DFT results

| Formula | Symmetry | System | Method | Remark | Result |
|---|---|---|---|---|---|
| Mo atom occupying an Ru site in amorphous Ru70Ta30 | - | mean over sites | RPBE on r2SCAN geometries | not checked against measurements; a learned potential made the glass | substitution energy (against bulk Mo and bulk Ru) 0.30 eV |
| InCp adsorbed on α-cristobalite SiO2(101) with 4.9 single silanols per nm² | - | coverage 0.61 per nm², intact | ωB97M-V//r2SCAN+rVV10 | the same calculation in r2SCAN+rVV10 missed its lab check | adsorption energy (negative if bound) -0.68 eV |
| otherwise clean Si(001)-2x1 strained in plane by −3.0% | - | reaction Cl* + H* → HCl(g) (recombinative desorption) at the two atoms of one dimer (Si-Cl and Si-H), 2.22 nm² cell | RPBE//r2SCAN+rVV10 | not checked against measurements | reaction energy (to the separated products) 2.22 eV |
| gas-phase dissociative electron attachment e⁻ + SiMeCl3 → SiMeCl2⁻ + Cl | - | - | PBE0-D3(BJ)//ωB97X-D3(BJ) | not checked against measurements | thermochemical threshold energy at 0 K 2.64 eV |
| α-In2Se3 homobilayer in the AcBbA BcCaB configuration with both tetrahedrally coordinated sides at the interface | - | at +1% biaxial strain, sites lettered from the bottom, anions in capitals | optB86b-vdW | not checked against measurements; a layer's own planes slip at some shifts, so it may keep its form only by symmetry; sensitive to the choice of valence shells | interlayer spacing between the facing atomic planes 3.003 Å |
| gas-phase reaction Cu(hfac)2(OMe2) → Cu(hfac)2 + Me2O | - | hfac: hexafluoroacetylacetonato | a collision-limit estimate on r2SCAN-D4//PBE0-D3(BJ) | not checked against measurements | log10 of an upper bound on the high-pressure rate constant in s⁻¹ (200 °C) 12.0; log10 of an upper bound on the high-pressure rate constant in s⁻¹ (300 °C) 13.0 |
| F_O in amorphous In-Ga-Zn-O (In:Ga:Zn = 1:2:1) | - | at an O site originally bonded to Zn at 1.99 Å, In at 2.16 Å, Ga at 2.18 Å, In at 2.23 Å, Fermi level at the conduction band minimum, against ½F2 and ½O2 | r2SCAN meta-GGA | a learned potential made the glass; not checked against measurements; one site in one model | formation energy (charge +1) -1.22 eV |
| Heusler CuAuZn2 | Fm-3m, no. 225 | r2SCAN structure | HSE06 + Boltzmann transport with a constant relaxation time | the same calculation in r2SCAN missed its lab check on Hall coefficients for a constant mean free path; the lattice has imaginary phonons at 295 K in one or more functionals | ordinary weak-field Hall coefficient at 295 K (negative if electron-like) 0.407 ×10⁻¹⁰ m³/C |
| monoclinic HfO2 | P21/c | C on O's site next to Y on Hf's site, charge 0, at a 3-fold site of O, C1 symmetry | PBEsol at r2SCAN's lattice | - | bond length C-O (at the defect) 1.457 Å |
| Sc-substituted InAs (F-43m, In-site dopant fraction 6.25%, dopant concentration 1.1×10²¹ cm⁻³) | - | periodic array of neutral dopants, at the undoped r2SCAN+rVV10 lattice, site symmetry -43m | r2SCAN meta-GGA | not checked against measurements | mean nearest-neighbor distance of Sc 2.623 Å; displacement of Sc from the lattice site 0.00 Å; mean nearest-neighbor distance of the replaced atom in the undoped host 2.634 Å |
| gaseous SiMe2(tBu) | - | name: (tert-butyl)dimethylsilicon | binary-encounter-Bethe (BEB) theory on Hartree-Fock orbitals with an ωB97M-V threshold | not checked against measurements | total electron-impact ionization cross section at 8 eV 0.241 Å²; total electron-impact ionization cross section at 10 eV 0.672 Å²; total electron-impact ionization cross section at 12 eV 1.22 Å²; total electron-impact ionization cross section at 15 eV 2.79 Å²; total electron-impact ionization cross section at 20 eV 7.34 Å²; total electron-impact ionization cross section at 30 eV 13.9 Å² |
| Ge(100)-(2×1), with one H on each dimer atom | - | etch step (*Ge)2(*GeH)GeH + H2O(g) + NH3(g) → (*Ge)2(*GeH)Ge(OH) + H2(g) + NH3(g) (H2O replacing H, with NH3 as the proton's relay), 1.28 nm² cell | RPBE//r2SCAN+rVV10 | not checked against measurements | co-adsorption energy of both molecules before reaction (negative if bound) 0.04 eV; reaction energy (from the separated reactants to the separated products) 0.08 eV; reaction energy (from the separated reactants to the adsorbed products, before desorption) 0.21 eV; desorption energy of both gaseous products -0.12 eV |